Simulation summary

BEEF-vdW run on P1 S2 Se3 Y6 (C2/m, no. 12) (remark: doubtful: it includes the strain energy of another functional's geometry) finished: formation energy = -1.89 eV/atom
DFT (PBEsol) run on Ga2 In1 N5 Sc2 (C2/m, no. 12) finished: formation energy = -0.82 eV/atom
DFT-LDA run on MnGeSe4 (P2/m), sheet, 1 layer (remark: doubtful: it includes the strain energy of another functional's geometry) finished: formation energy = -0.20 eV/atom
rev-vdW-DF2 run on Hf1 N4 Ti5 V2 (Pm, no. 6) (remark: doubtful: it includes the strain energy of another functional's geometry) finished: formation energy = -1.35 eV/atom
DFT (PBEsol) run on Ba1 S3 Sc2 (P-3m1, no. 164) finished: formation energy = -2.01 eV/atom
DFT (PBEsol) run on Co2 Fe6 N1 (I4/mmm, no. 139) finished: formation energy = -0.04 eV/atom
PET-OMat-S (machine-learned potential) run on C3 N2 Zr8 (C2/m, no. 12) finished: formation energy = -1.07 eV/atom
r2SCAN+rVV10 run on H4 Mg4 P3 Ra4 Sb1 (P3m1, no. 156) (remark: doubtful: it includes the strain energy of another functional's geometry) finished: formation energy = -0.87 eV/atom
SOGGA run on KNa2Au3C6 (C2/m) finished: formation energy = 0.39 eV/atom
DFT-LDA run on Rh1 Si2 Ti2 (C2/m, no. 12) (remark: doubtful: it includes the strain energy of another functional's geometry) finished: formation energy = -0.89 eV/atom
HSE06 hybrid DFT run on As1 Cu1 Ge1 S1 (R3m, no. 160) (remark: doubtful: it includes the strain energy of another functional's geometry) finished: formation energy = -0.29 eV/atom
r2SCAN+D3(BJ) run on Hf2 S3 Se3 Ta1 (R3, no. 146) finished: formation energy = -1.47 eV/atom
MACE-MPA-0 (machine-learned potential) run on Ru3 W1 (I4/mmm, no. 139) finished: formation energy = 0.00 eV/atom
r2SCAN meta-GGA run on Gd1 In1 Pd2 (Fm-3m, no. 225) (remark: doubtful: it includes the strain energy of another functional's geometry) finished: formation energy = -0.80 eV/atom
rVV10 run on Hf1 Se2 Ta1 Te4 Zr1 (Cm, no. 8) finished: formation energy = -0.76 eV/atom
DFT (PBEsol) run on Al1 Au1 Ti1 (F-43m, no. 216) finished: formation energy = -0.46 eV/atom
r2SCAN meta-GGA run on ordered W0.5Mo0.5O3 (Pm, no. 6) (remark: doubtful: it includes the strain energy of another functional's geometry) finished: formation energy = -2.14 eV/atom
HSE06 hybrid DFT run on AuBi (Fm-3m) (remark: doubtful: it includes the strain energy of another functional's geometry) finished: formation energy = 0.05 eV/atom
SG4 run on Mo1 Nb1 Se8 Ta2 (P-6m2, no. 187) (remark: doubtful: it includes the strain energy of another functional's geometry) finished: formation energy = -0.81 eV/atom
DFT (PBEsol) run on Al2 Fe1 Mn3 Zn2 (Fmmm, no. 69) finished: formation energy = -0.09 eV/atom
MS-PBEl run on Cu2 V1 (I4/mmm, no. 139) (remark: doubtful: it includes the strain energy of another functional's geometry) finished: formation energy = 0.07 eV/atom
LAK run on Co3 Cu1 Mg1 Y1 (R3m, no. 160) (remark: doubtful: it includes the strain energy of another functional's geometry) finished: formation energy = -0.09 eV/atom
MACE-MPA-0 (machine-learned potential) run on As2 Hf1 Mn4 (P42/mnm, no. 136) finished: formation energy = -0.33 eV/atom
rev-vdW-DF2 run on LaZrPd2Sb2 (P-3m1) (remark: doubtful: it includes the strain energy of another functional's geometry) finished: formation energy = -0.86 eV/atom